Task: estimate the r2SCAN result for a (121) slab of Au2 O4 Sr1 (I4_1/a, #88) (terminated by a half layer of Au, with O beneath).
Answer: work function 5.6 eV

Task: estimate the r²SCAN+rVV10 result for the (001) surface of BiInS2 (C2/m) (ending in S over In).
Answer: work function 6.6 eV

Q: What does r²SCAN+rVV10 give for a (10-10) slab of Bi2 Er6 Mn1 (P-62m, #189) (Er-terminated, with Bi beneath)?
A: The work function is 3.4 eV.

Task: estimate the r2SCAN result for a (100) slab of ordered Ta0.25Nb0.75Ru (P4/mmm, #123) (TaNb3-terminated, with 4 Ru beneath).
Answer: work function 3.9 eV

Task: estimate the r2SCAN result for the (0001) surface of Nb2GaC (R3m) (ending in Nb over C).
Answer: work function 4.8 eV

Q: What does r2SCAN give for a (131) slab of C6 Hf1 Zr5 (C2/m, #12) (C6 Hf1 Zr5-terminated, with C6 Hf1 Zr5 beneath)?
A: The work function is 4.1 eV.

Task: estimate the r2SCAN result for a (001) slab of Cu4 Lu3 Si4 (Immm, #71) (terminated by a half layer of Lu, with LuSi2 beneath).
Answer: work function 2.7 eV

Q: What does r2SCAN give for a (102) slab of Al4 Ir1 Ni1 Sc2 (Amm2, #38) (terminated by a half layer of Sc, with Al beneath)?
A: The work function is 4.0 eV.